First-principles data

compound & system & functional & remark & result \\
\hline
the reaction O3* → O2* + O* on Ir(111) precovered with 9.7 O per nm² & 1.03 nm² cell & RPBE//rev-vdW-DF2 & the layer rearranges into a higher form than its reference, and a lower one may exist; the search may have missed a lower arrangement of the layer; the barrier may be too low, as DFT didn't follow the whole path; any barrier to entering the layer is left out & ETS − E(gas-phase reactant) -0.57 eV \\
reaction MoCp(CO)2(NO)* → Mo(cyclo[CCHCHCHCH])(CO)2(NO)* + H* on Mo(321) precovered with 10.8 NH per nm² & supercell area of 1.67 nm² & optB88-vdW//rev-vdW-DF2 & the same calculation in rev-vdW-DF2 missed its lab check on clean surfaces' barriers; the barrier may be far too high, as the path may not begin at the reactant's lowest pose & ETS − E(gas-phase reactant) -0.40 eV \\
reaction Ru(C2H5)Cp(CO)2* → Ru(C2H5)(CO)2* + (Cp)* on Ru(0001) precovered with 3.1 C2H5 per nm² & supercell area of 1.59 nm² & optB88-vdW//rev-vdW-DF2 & the same calculation in rev-vdW-DF2 missed its lab check on clean surfaces' barriers; the barrier may be too high, as the path starts above the reactants' lowest state; the path may rise further; any barrier to entering the layer is left out; only an estimate, as no saddle converged & ETS − E(gas-phase reactant) -2.02 eV \\
reaction Cu(hfac)2* → Cu(hfac)* + hfac* on Al-terminated θ-CuAl2(001) precovered with 21.9 Cu per nm² & 1.83 nm² cell, hfac: hexafluoroacetylacetonate & RPBE//rev-vdW-DF2 & the surface itself rearranges; counts from the reactant's rearranged layer; the layer is metastable; only an estimate, as no saddle converged & ETS − E(gas-phase reactant) 0.24 eV \\
SiCl₃–H bond-breaking step SiHCl₃* → SiCl₃* + H* on Si-terminated NiSi₂(111) with 1.7 PF₃ nm⁻² preadsorbed & supercell area of 1.15 nm² & RPBE//rev-vdW-DF2 & - & ETS − E(gas-phase reactant) 0.80 eV; change in apparent activation energy relative to the clean surface, both measured from the gas phase -0.09 eV \\
the reaction CoH(PF3)4* → CoH(PF3)3* + PF3* on Co/Si-terminated CoSi(100) precovered with 2.6 PF3 per nm² & 1.56 nm² cell & RPBE//rev-vdW-DF2 & any barrier to entering the layer is left out; an earlier saddle may be higher & ETS − E(gas-phase reactant) 1.27 eV \\
elementary step CH₃CH₂OH(ad) → CH₂CH₂OH(ad) + H(ad) on acac-modified Rh(111) (ligand density 1.9 nm⁻²) & 1.57 nm² cell, acac: acetylacetonate & rev-vdW-DF2 & this method missed its lab check on clean surfaces' barriers; any barrier to entering the layer is left out & ETS − E(gas-phase reactant) -0.19 eV \\
reaction Ru(EtCp)2* → Ru(EtCp)* + (EtCp)* on Al-terminated RuAl(100) precovered with 2.5 CH3 per nm² & supercell area of 1.61 nm² & RPBE//rev-vdW-DF2 & the saddle has no imaginary mode on a rigid slab; DFT didn't follow the whole path & ETS − E(gas-phase reactant) 2.92 eV \\
reaction Pt(CH3)3(Cp)* → Pt(cyclo[CCHCHCHCH])(CH3)3* + H* on Si-terminated PtSi(011) (axes b < a < c) precovered with 17.7 Pt per nm² & supercell area of 1.58 nm² & optB88-vdW//rev-vdW-DF2 & the same calculation in rev-vdW-DF2 missed its lab check on clean surfaces' barriers; the surface itself rearranges & ETS − E(gas-phase reactant) -1.06 eV \\
the reaction Al(CH3)2(Cp)* → Al(CH3)(Cp)* + CH3* on Al-terminated NiAl(100) & - & r²SCAN+rVV10//rev-vdW-DF2 & the same calculation in rev-vdW-DF2 missed its lab check & ETS − E(gas-phase reactant) -2.28 eV \\
splitting of SiH₂(CH₃)₂* into co-products SiH₂CH₃* and CH₃* on the (111) face of platinum & - & RPBE//rev-vdW-DF2 & the path may rise further; it probably has a faster way to split; only an estimate, as no saddle converged; a reactant or product has no intact minimum; further bonds break past the saddle & ETS − E(gas-phase reactant) 0.81 eV \\
reaction Sc(acac)3* → Sc(acac)2* + acac* on Al/Sc-terminated Al3Sc(111) precovered with 10.3 Sc per nm² & 2.03 nm² cell, acac: acetylacetonate & rev-vdW-DF2 & this method missed its lab check on clean surfaces' barriers; the saddle has no imaginary mode on a rigid slab & ETS − E(gas-phase reactant) -11.19 eV \\
the reaction SiH2I2* → SiH2I* + I* on Si-terminated IrSi(011) (axes b < a < c) precovered with 2.5 CH2CHCH2 per nm² & 1.57 nm² cell & r²SCAN+rVV10//rev-vdW-DF2 & the same calculation in rev-vdW-DF2 missed its lab check on clean surfaces' barriers; any barrier to entering the layer is left out; the saddle is mainly another motion than the bond's breaking & ETS − E(gas-phase reactant) 0.36 eV \\
decomposition of Al(CH₃)₂Cl* to Al(CH₃)Cl* + CH₃* on Cl-covered Al/Co-terminated CoAl(110) at 6.6 Cl/nm² & supercell area of 0.91 nm² & RPBE//rev-vdW-DF2 & may include the slab's own magnetism; the program warned about an electronic state; the layer rearranges into a higher form than its reference, and a lower one may exist; any barrier to entering the layer is left out & ETS − E(gas-phase reactant) 1.59 eV \\
the reaction MoOCl3* → MoOCl2* + Cl* on Si-terminated Mo5Si3(110) & - & r²SCAN+rVV10//rev-vdW-DF2 & the same calculation in rev-vdW-DF2 missed its lab check; the barrier may be too low, as DFT didn't follow the whole path & ETS − E(gas-phase reactant) -3.40 eV \\
elementary step SiH₃N(CH₃)₂* → SiH₂N(CH₃)₂* + H* on the Ni/Si-terminated NiSi(111) surface precovered by 1.9 acac nm⁻² & 1.54 nm² cell, acac: acetylacetonate & optB88-vdW//rev-vdW-DF2 & the same calculation in rev-vdW-DF2 missed its lab check on clean surfaces' barriers; the saddle has no imaginary mode on a rigid slab & ETS − E(gas-phase reactant) -0.27 eV \\
SiH₃N(CH₃)₂* → SiH₂N(CH₃)₂* + H* on O-precovered, Si-terminated tetragonal WSi₂(112) (12.9 O/nm²) & supercell area of 1.24 nm² & rev-vdW-DF2 & this method missed its lab check on clean surfaces' barriers; the surface itself rearranges; may include a further rebuilding of the surface; any barrier to entering the layer is left out & ETS − E(gas-phase reactant) -0.17 eV \\
SiHI₂–H bond-breaking step SiH₂I₂* → SiHI₂* + H* on Si-terminated t-MoSi₂(112) with 4.0 PF₃ nm⁻² preadsorbed & supercell area of 1.24 nm² & rev-vdW-DF2 & this method missed its lab check on clean surfaces' barriers; the layer has a lower arrangement that the search missed; the surface itself rearranges; the layer rearranges into a lower form than its reference; the search may have missed a lower arrangement of the layer; only an estimate, as no saddle converged & ETS − E(gas-phase reactant) 0.63 eV \\
surface reaction MoO₂Cl₂* → MoO₂Cl* + Cl* over Si-terminated Mo₃Si(110) with a preadsorbed Cl density of 7.4 per nm² & supercell area of 1.35 nm² & r²SCAN+rVV10//rev-vdW-DF2 & the same calculation in rev-vdW-DF2 missed its lab check on clean surfaces' barriers; the barrier may be too high, as the path starts above the reactants' lowest state; the layer rearranges into a higher form than its reference, and a lower one may exist; the saddle is mainly another motion than the bond's breaking & ETS − E(gas-phase reactant) 0.40 eV; change in apparent activation energy relative to the clean surface, both measured from the gas phase 3.29 eV \\
elementary step SiH₃N(C(CH₃)(NCH(CH₃)₂))(CH(CH₃)₂)* → SiH₂N(C(CH₃)(NCH(CH₃)₂))(CH(CH₃)₂)* + H* over Cu(111) & - & rev-vdW-DF2 & this method missed its lab check & ETS − E(gas-phase reactant) -0.86 eV \\
the reaction SiH3CH3* → CH3* + SiH3* on Si-terminated C54-TiSi2(111) precovered with 5.9 I per nm² & 1.36 nm² cell & RPBE//rev-vdW-DF2 & the layer has a lower arrangement that the search missed; DFT didn't follow the whole path & ETS − E(gas-phase reactant) 2.65 eV \\